Simulation summary

AuHf2 (001) [I4/mmm, #139] (t_film = 17.3 Å) was studied in DFT (LDA), where its density of states within about 0.2 eV of the Fermi level equals 1.067 states/eV per atom.
Within EAM (force field), AlCuNi2 [Pmm2, #25] (remark: doubtful: it relaxed to a cell whose proportions differ from the given one's by over 8%) is found to have a bulk modulus of 73 GPa.